CdAlBiTe (space group R3m)
functional: DFT-r2SCAN
Debye temperature from elastic constants: 189.4 K